DFT results

| crystal | space group | system | theory | remark | result |
|---|---|---|---|---|---|
| LaAlTa2O8 | Cm | neutral Ta vacancy (site 1 of 2), 24-atom cell | hybrid DFT (HSE06) | - | computed widest gap near the Fermi level 2.776 eV; computed gap between filled and empty levels 1.891 eV; net spin moment of the cell 1 μB; largest spin moment on one atom 0.744 μB |
| BaCdS2 | Pnma | - | hybrid DFT (HSE06) | doubtful: this method may have relaxed the cell to another structure than the given one | computed widest gap near the Fermi level 2.810 eV; computed gap between filled and empty levels 2.810 eV |